First-principles data

* KNa2BN2 (I4/mmm, #139): HSE heat of formation -0.51 eV/atom
* Ca2Ge (dicalcium germanide) (Pnma, #62): r²SCAN heat of formation -0.72 eV/atom
* Re2AlSi2 (I4/mmm, #139): GGA-PBE heat of formation -0.37 eV/atom
* LiBaUN3 (Cmcm): r²SCAN+rVV10 heat of formation -1.35 eV/atom
* Ca2Tl5Sb (P4/mmm, #123): r²SCAN heat of formation -0.35 eV/atom
* RbZn2ScS4 (P-3m1, #164): r²SCAN heat of formation -1.45 eV/atom
* LiSrBr3 (Cmcm): r²SCAN+rVV10 heat of formation -2.15 eV/atom
* BiCoO3 (Cc): r²SCAN+U heat of formation -1.22 eV/atom